DFT results

Crystal  Symmetry  Functional  Magnetization M [μB/atom]
Be₃K₄O₅  C2/c  r²SCAN  0.00
Gd₂O₂CN₂  P-3m1  r²SCAN  0.00